Calculated properties

[r2SCAN+D3(BJ)] ordered WS1.5Te0.5 (space group C2/m, No. 12), 2D form, 1 monolayer (remark: doubtful): conduction band minimum below the vacuum level = 4.28 eV
[optPBE-vdW] InAl3P3Sb(11-20) (space group R3m, No. 160), 8.1 Å thin film: conduction band minimum below the vacuum level = 4.24 eV
[HSE06] Ag2CdSiSSe3(010) (space group Cm, No. 8), 4.1 Å thin film: conduction band minimum below the vacuum level = 3.22 eV
[LDA] LaBrI2 (space group Cmcm, No. 63), 2D form, 2 monolayers: conduction band minimum below the vacuum level = 4.08 eV
[HSE06] Rb2AgAuH6(100) (space group I4/mmm, No. 139), 5.8 Å thin film: conduction band minimum below the vacuum level = 1.49 eV
[rev-vdW-DF2] YSiO (space group R-3m), (11-20) surface, 3.8 Å film: conduction band minimum below the vacuum level = 3.47 eV
[vdW-DF2] Cd3Hg2STe4(010) (space group P1, No. 1), 4.5 Å thin film: conduction band minimum below the vacuum level = 4.14 eV
[PBEsol] MgZn2O3(11-20) (space group P-3m1, No. 164), 6.0 Å thin film: conduction band minimum below the vacuum level = 4.31 eV
[vdW-DF3-opt2] orthorhombic Cd2SnO4(110), 9.7 Å thin film: conduction band minimum below the vacuum level = 5.24 eV
[LDA] K2NaNbSe4 (space group I-42m), (100) surface, 15.9 Å film (remark: doubtful: the cells may differ in a second way, such as a distortion that only some of them made, so their differences needn't come from the stated change): conduction band minimum below the vacuum level = 4.26 eV
[optB88-vdW] ordered HfS1.5Te0.5, 2D form (remark: doubtful): conduction band minimum below the vacuum level = 5.07 eV
[HSE06+D3(BJ)] Mo2S2SeTe (space group Pm, No. 6), 2D form, 1 monolayer (remark: doubtful): conduction band minimum below the vacuum level = 3.62 eV
[LDA] InClBr2 (space group P1, No. 1), 2D form, 2 monolayers: conduction band minimum below the vacuum level = 4.73 eV
[r2SCAN] MgLa2HfO6, (11-20)-oriented film, t ≈ 11 Å, outermost O atoms replaced with S: conduction band minimum below the vacuum level = 3.75 eV
[r2SCAN+rVV10] PbHfO3 (space group C2/m), (110) surface, 11.2 Å film: conduction band minimum below the vacuum level = 2.28 eV
[PBEsol] MgZn2Te3(010) (space group Cmc2_1, No. 36), 11.4 Å thin film: conduction band minimum below the vacuum level = 3.46 eV
[r2SCAN+D3(BJ)-ATM+SOC] YAgS2(110) (space group C2/m, No. 12), 11.5 Å thin film: conduction band minimum below the vacuum level = 3.02 eV
[r2SCAN] AgInTiS3, (010)-oriented film, thickness t ≈ 8 Å (ordered-cell indices), Tl substitution at the outermost In sites: conduction band minimum below the vacuum level = 4.14 eV
[HSEsol] Ba2InPbP, (010)-oriented film, thickness t ≈ 10 Å (ordered-cell indices), Ga substitution at the outermost In sites: conduction band minimum below the vacuum level = 3.11 eV
[v2-sregTM] MgLa2O4(110) (space group Cmce, No. 64), 12.5 Å thin film: conduction band minimum below the vacuum level = 1.45 eV
[HISS] MgYAlGe2(11-20) (space group P3m1, No. 156), 6.4 Å thin film: conduction band minimum below the vacuum level = 4.21 eV
[HSE06] CsRbTe3(110) (space group Cmc2_1, No. 36), 13.7 Å thin film: conduction band minimum below the vacuum level = 2.80 eV
[PBEsol] Tl2PdHgCl6(100) (space group C2/m, No. 12), 10.3 Å thin film: conduction band minimum below the vacuum level = 4.51 eV
[HSE06] GaAlNAs(100) (space group Pmn2_1, No. 31), 5.2 Å thin film: conduction band minimum below the vacuum level = 3.93 eV